Computed values

- gamma-Li₂BeSiO₄: r2SCAN 3p orbital population per Si atom (occupied states) 0.9, centre of gravity of the occupied Si 3p states with respect to the top of the valence band -3.98 eV, 2p orbital population per O atom (occupied states) 5.2, centre of gravity of the occupied O 2p states with respect to the top of the valence band -2.32 eV
- Ti₂ON (#123): r2SCAN 3d orbital population per Ti atom (occupied states) 2.6, occupied Ti 3d band centre relative to EF -3.64 eV, 2p orbital population per O atom (occupied states) 5.0, occupied O 2p band centre relative to EF -8.02 eV, 2p orbital population per N atom (occupied states) 4.2, occupied N 2p band centre relative to EF -5.67 eV
- MnPt₂Cu₅ (#55): r2SCAN 3d orbital population per Mn atom (occupied states) 5.5, occupied Mn 3d band centre relative to EF -3.13 eV, 5d orbital population per Pt atom (occupied states) 9.2, occupied Pt 5d band centre relative to EF -3.39 eV, 3d orbital population per Cu atom (occupied states) 9.8, occupied Cu 3d band centre relative to EF -2.71 eV
- Na₃EuF₇ (#8): r2SCAN 5d orbital population per Eu atom (occupied states) 1.1, centre of gravity of the occupied Eu 5d states with respect to the top of the valence band -2.21 eV, 4f orbital population per Eu atom (occupied states) 5.9, centre of gravity of the occupied Eu 4f states with respect to the top of the valence band -1.46 eV, 2p orbital population per F atom (occupied states) 5.6, centre of gravity of the occupied F 2p states with respect to the top of the valence band -1.32 eV
- SrPdGe2 (R-3m): r2SCAN 4d orbital population per Pd atom (occupied states) 9.3, occupied Pd 4d band centre relative to EF -3.63 eV, 4s orbital population per Ge atom (occupied states) 1.6, occupied Ge 4s band centre relative to EF -8.45 eV, 4p orbital population per Ge atom (occupied states) 3.0, occupied Ge 4p band centre relative to EF -2.87 eV
- ScNbMo₄ (#216): r2SCAN 3d orbital population per Sc atom (occupied states) 1.7, occupied Sc 3d band centre relative to EF -1.60 eV, 4d orbital population per Nb atom (occupied states) 4.1, occupied Nb 4d band centre relative to EF -1.64 eV, 4d orbital population per Mo atom (occupied states) 5.3, occupied Mo 4d band centre relative to EF -2.36 eV
- Ba₃Zn₂Sn₃ (#63): r2SCAN 5p orbital population per Ba atom (occupied states) 6.0, occupied Ba 5p band centre relative to EF -14.29 eV, 3d orbital population per Zn atom (occupied states) 10, occupied Zn 3d band centre relative to EF -7.61 eV, 5s orbital population per Sn atom (occupied states) 1.7, occupied Sn 5s band centre relative to EF -7.33 eV
- Li₂HgGeO₄ (#121): r2SCAN 5d orbital population per Hg atom (occupied states) 9.9, centre of gravity of the occupied Hg 5d states with respect to the top of the valence band -4.93 eV, 4s orbital population per Ge atom (occupied states) 0.5, centre of gravity of the occupied Ge 4s states with respect to the top of the valence band -6.76 eV, 4p orbital population per Ge atom (occupied states) 1.0, centre of gravity of the occupied Ge 4p states with respect to the top of the valence band -3.80 eV